Simulation summary

Sc3Hf2ZrIr6 (Cmmm) by PBEsol -> polycrystalline longitudinal sound velocity 4.514 km s⁻¹, polycrystalline shear wave velocity 2.323 km s⁻¹, Debye temperature from elastic constants 302.8 K
YPd2Si (P63/mmc), neutral Pd interstitial, 32-atom cell, from the pure elements by MS1 (remark: doubtful: it includes the strain energy of another functional's geometry) -> E$_{form}$ -0.3 eV
ordered In$_{0.8}$Al$_{0.2}$P$_{0.8}$Sb$_{0.2}$ (Cm, #8), neutral In vacancy (site 2 of 4), 30-atom host supercell by r2SCAN (remark: doubtful: the moment doesn't fit the electron count, so bands are partly filled on this k-mesh) -> net spin magnetic moment per cell 1.444 Bohr magnetons, largest local spin magnetic moment μ$_{spin}$ 0.359 Bohr magnetons
Ac1 Bi2 K1 Li2 (P$\bar{3}$m1, #164), (11$\bar{2}$0) facet, 9.8-Å-thick slab by HSE06 -> average nearest-neighbor distance 3.002 Å, film thickness t from the outermost nuclear positions 8.345 Å, minimum distance between any two atoms 2.712 Å